Computed values

Compound & Symmetry & System & Theory & Remark & net magnetic moment μ [μB/atom] \\
\hline
Fe$_{3}$Al$_{2}$Si & P$\bar{3}$m1, trigonal & -1% biaxial strain in the (0001) plane & r²SCAN & - & 0.17 \\
Ta2VSnSe8 & P3m1 & -3% uniaxial strain along [11-20], other dimensions held & rev-vdW-DF2 & - & 0.09 \\
ScVCr2O6 & R3 & - & HSE06 & not the ground state & 0.80 \\
Rb2MnFeC6N6 & Fm-3m & +1% uniaxial strain along [111], other dimensions held & PBEsol & - & 0.06 \\
CmCl3 & P63/m & +3.6% shear strain between [11-20] and [1-100] & PBEsol & - & 1.75 \\
Co4SiGe & Pmc21 & - & WC & - & 0.18 \\
BaSrCaFeSe$_{6}$ & P4$_{2}$/mmc, tetragonal & - & r²SCAN & - & 0.32 \\
TaCoNiGa & P4/nmm, tetragonal & - & r²SCAN & - & 0.31 \\
Fe$_{3}$RhNi$_{8}$ & C2/m, monoclinic & - & r²SCAN & - & 1.31 \\
Ti$_{3}$Ru & Fm$\bar{3}$m, cubic & at 7.5 GPa & PBEsol & - & 0.00 \\
UNi$_{2}$Ge$_{2}$ & I4/mmm, tetragonal & - & PBEsol+SOC & - & 0.00 \\
rutile VO2 & P42/mnm & - & PBEsol & - & 0.33 \\
Rb$_{2}$CoF$_{4}$ & I4/mmm, tetragonal & spins alternating (110) planes & PBEsol & - & 0.00 \\
NiFe2TiO6 & R3 & - & PBEsol & - & 0.40 \\
LuTi$_{2}$FeN & P4/mmm, tetragonal & at 3 GPa & PBEsol & - & 0.35 \\
FeNi7B4 & Cmm2 & +1.5% shear strain between [001] and [010] & HSE12 & - & 0.41 \\
Sr$_{2}$OsRhO$_{6}$ & R$\bar{3}$, rhombohedral & - & TPSS & - & 0.30 \\
FeCo$_{4}$Ga$_{3}$ & P4/mmm, tetragonal & - & SOGGA11 & - & 0.67 \\
Mn$_{2}$Pt$_{5}$Co & P3m1, trigonal & - & PBEsol & - & 1.20 \\
V2IrNi2Si4 & P3m1 & +2% uniaxial strain along [0001] & LDA & - & 0.12 \\
MgV$_{2}$O$_{5}$ & Cmcm, orthorhombic & +2.4% uniaxial strain along [001], other dimensions held & r²SCAN & - & 0.25 \\
IrCo2 & P-3m1 & +2.4% biaxial strain in the (0001) plane, other dimensions held & LDA & - & 0.00 \\
FeO (iron(II) oxide) & P6$_{3}$/mmc, hexagonal & spins up-up-down & HSE12 & doubtful: the cells may be in different spin or electronic states, so their differences needn't come from the stated change & 0.67 \\
NpSe2 & P4/nmm & - & PBEsol & - & 1.27 \\